{"formula": "amorphous InGaZnO_x (In/Ga/Zn molar ratio 2/1/1)", "case": "O atom (of those within 4 Å) whose 1s level changes most at an O vacancy (charge 0)", "xc": "HSE06 ΔSCF on r²SCAN geometries", "remark": "not checked against measurements; a learned potential made the glass; some sites may ionize in a larger cell; some sites include a lasting rearrangement of the glass", "core-level O 1s binding-energy shift (relative to its element's mean in the defect-free film, mean over 33 sites) [eV]": -0.06, "core-level O 1s binding-energy shift (relative to its element's mean in the defect-free film, lowest of 33 sites) [eV]": -0.75, "core-level O 1s binding-energy shift (relative to its element's mean in the defect-free film, highest of 33 sites) [eV]": 0.71, "scatter (1σ) of the core-level O 1s binding-energy shift (over 33 sites) [eV]": 0.37, "core-level O 1s binding-energy shift (relative to its element's mean in the defect-free film, mean over the 6 sites where it's bonded to 2 In, 1 Ga and 1 Zn) [eV]": 0.19}